Calculated properties

Within r2SCAN, C on Ga's site with added H near the interface of Si3N4 on the polar faces of GaN (5.7 Å into the GaN from interface 1, the Ga face, (0001), of GaN against Si3N4) (remark: one site in one model; the passivant doesn't stay bonded at the defect; not checked against measurements) is found to have an E_b,H (positive if bound) w.r.t. interstitial H 4.9 Å into GaN at E_F = E_V(GaN) of 1.13 eV and a binding energy of H (positive for bound) referenced to the H interstitial 4.9 Å deep in GaN, E_F at midgap of GaN of 1.13 eV.